First-principles data

| Compound | Symmetry | Functional | Remark | Result |
|---|---|---|---|---|
| Mg₂ZrTiO₆ | P4/mmm | DFT (r2SCAN) | - | lowest optical phonon at the zone centre (negative if imaginary) -296.9 cm⁻¹ |
| Cd₂CrMnF₁₀ | P2₁/c | PBE+U | - | formation energy -2.73 eV per atom |
| cubic germanium telluride | - | DFT (r2SCAN) | - | calculated smallest direct gap 0.230 eV |
| ScCu₂InO₄ | P3̄m1 | DFT (PBE) | without LO-TO splitting | highest zone-center phonon 699 cm⁻¹ |